Compound; Space group; System; Method; Remark; Result
TaMo2; P4/mmm; (110) surface, 6.7 Å film; DFT (LDA); -; DOS near EF (about ±0.2 eV) 1.196 states/eV per atom
monoclinic MgRuGa2(010) surface; #14; thickness t = 11.1 Å; DFT-r2SCAN; -; DOS near EF (about ±0.2 eV) 0.532 states/eV per atom
rhombohedral MgHfSn2(10-10) surface; #166; thickness t = 4.8 Å; DFT-PBEsol; doubtful; DOS near EF (about ±0.2 eV) 0.534 states/eV per atom
hexagonal Sr3RhIn3Sn2(10-10) surface; #189; thickness t = 6.7 Å; DFT-HSE06; -; DOS near EF (about ±0.2 eV) 0.898 states/eV per atom
tetragonal Ni6SnTeSe(100) surface; #107; thickness t = 3.7 Å; DFT-HSE06; -; DOS near EF (about ±0.2 eV) 0.433 states/eV per atom
trigonal NiAl(11-20) surface; #156; thickness t = 4.1 Å; DFT-r2SCAN; -; DOS near EF (about ±0.2 eV) 0.882 states/eV per atom
hexagonal Ti3AsSe3(11-20) surface; #176; thickness t = 9.8 Å; DFT (LDA); -; DOS near EF (about ±0.2 eV) 0.637 states/eV per atom
hexagonal CrIr3; #194; -; DFT-PBEsol; -; "DOS near EF (about ±0.2 eV) 0.790 states/eV per atom; near-EF spin polarization 20.30 %; highest spin magnetic moment among all atomic sites 0.546 Bohr magnetons"